DFT results

ZnLa2TiO6 (R-3), neutral vacant La site, supercell of 30 atoms / DFT-PBE (remark: doubtful: the moment doesn't fit the electron count, so bands are partly filled on this k-mesh) / net spin magnetisation per cell: 2.236 μB / largest atomic spin magnetic moment: 0.287 μB
InAlO3 (R32), N dopant on an O site (4-fold site), doped with 16.7% nitrogen / DFT (r2SCAN) / net spin magnetisation per cell: 1 μB / largest atomic spin magnetic moment: 0.551 μB
Ti3Co3Ge2Si (P-62m), As substituting for Ge, 25% As / DFT-PBEsol (remark: doubtful) / net spin magnetisation per cell: 0.165 μB / largest atomic spin magnetic moment: 0.259 μB
LiH2OBr (Cmcm), Te substituting for Br, 25% Te / WC (remark: doubtful) / net spin magnetisation per cell: 0.167 μB / largest atomic spin magnetic moment: 0.054 μB
ordered Si0.75Ge0.25O2 (C2), neutral vacant Si site (site 2 of 2), supercell of 24 atoms / DFT-PBE / net spin magnetisation per cell: 3.999 μB / largest atomic spin magnetic moment: 0.753 μB
ordered Mg0.5Zn0.5O (R-3m), neutral vacant Mg site, biaxial ε∥ = +2.4% in (0001) ({111} in cubic indices), 28 atoms/cell / DFT (r2SCAN) / net spin magnetisation per cell: 2 μB / largest atomic spin magnetic moment: 0.171 μB
LiNaAg2O2 (C2/c), Co substituting for Li, 1 in 4 / DFT-PBE (remark: doubtful: the moment doesn't fit the electron count, so bands are partly filled on this k-mesh) / net spin magnetisation per cell: 2.969 μB / largest atomic spin magnetic moment: 2.214 μB
InGa3TeSe3 (P3m1), Br dopant on a Se site (site 3 of 3), 1 out of 12 / PBE+D3 (remark: doubtful: the moment doesn't fit the electron count, so bands are partly filled on this k-mesh) / net spin magnetisation per cell: 0.555 μB / largest atomic spin magnetic moment: 0.044 μB
SnGe2 (P-6m2), neutral interstitial Ge, supercell of 36 atoms / PBE+D3(BJ) (remark: doubtful) / net spin magnetisation per cell: 0.331 μB / largest atomic spin magnetic moment: 0.044 μB
ZnAl2O4 (I4_1/amd), Pb dopant on an Al site, 1 out of 8 / DFT-PBE (remark: doubtful) / net spin magnetisation per cell: 0.243 μB / largest atomic spin magnetic moment: 0.062 μB
ordered W0.75Mo0.25O3 (P4), neutral vacant W site (site 3 of 3), supercell of 32 atoms / DFT (r2SCAN) (remark: doubtful) / net spin magnetisation per cell: 2 μB
NiO (R-3m), Al substituting for Ni, 1 in 14 / DFT-PBEsol (remark: doubtful: the moment doesn't fit the electron count, so bands are partly filled on this k-mesh) / net spin magnetisation per cell: 1.615 μB / largest atomic spin magnetic moment: 1.254 μB
HfSSe (P-3m1), neutral vacant Se site, supercell of 24 atoms / PBE+D3(BJ) (remark: doubtful: the moment doesn't fit the electron count, so bands are partly filled on this k-mesh) / net spin magnetisation per cell: 1.451 μB / largest atomic spin magnetic moment: 0.218 μB
ordered CdSe0.5Te0.5 (Pmn2_1), Bi dopant on a Te site, doped with 12.5% bismuth / DFT (r2SCAN) / net spin magnetisation per cell: 1 μB / largest atomic spin magnetic moment: 0.270 μB
CeRuPO (P4/nmm), N dopant on an O site, doped with 25% nitrogen / hybrid DFT (HSE06) (remark: doubtful) / net spin magnetisation per cell: 3.009 μB
ordered Cd0.5Zn0.5Te (R3m), Mn dopant on a Zn site, doped with 25% manganese / DFT-PBE / net spin magnetisation per cell: 5 μB / largest atomic spin magnetic moment: 4.229 μB
SiGe (P-3m1), P substituting for Ge (site 2 of 3), 1 in 24 / DFT (LDA) (remark: doubtful) / net spin magnetisation per cell: 0.325 μB / largest atomic spin magnetic moment: 0.013 μB
K2PtBr4 (P4/mmm), Se dopant on a Br site, ε_biaxial = +2.4%, strain plane (001) in the ordered-cell basis, Se doping level 6.25% / DFT-PBE / net spin magnetisation per cell: 1 μB / largest atomic spin magnetic moment: 0.271 μB
MnHfO3 (R3c), neutral Cu interstitial, 40-atom cell / DFT (LDA) / net spin magnetisation per cell: 1 μB / largest atomic spin magnetic moment: 3.717 μB
HfO2 (P-3m1), neutral interstitial Hf, supercell of 27 atoms / PBE+D3(BJ) (remark: doubtful: the moment doesn't fit the electron count, so bands are partly filled on this k-mesh) / net spin magnetisation per cell: 1.054 μB / largest atomic spin magnetic moment: 0.091 μB
ZrVS4 (P-6m2), P substituting for S (next to 3 Zr), under +1% of biaxial strain in the (0001) plane, 1 in 16 / hybrid DFT (HSE06) / net spin magnetisation per cell: 4.876 μB / largest atomic spin magnetic moment: 1.213 μB
ordered Sn0.125Si0.875 (P-43m), neutral vacant Sn site, supercell of 64 atoms / DFT (r2SCAN) (remark: doubtful) / net spin magnetisation per cell: 0.497 μB / largest atomic spin magnetic moment: 0.039 μB
Li3PS2Se2 (C2), neutral vacant Li site (site 1 of 2), supercell of 32 atoms / RPBE / net spin magnetisation per cell: 0.999 μB / largest atomic spin magnetic moment: 0.238 μB
K2ClBr (R-3m), Se substituting for Cl, 25% Se / WC / net spin magnetisation per cell: 1 μB / largest atomic spin magnetic moment: 0.346 μB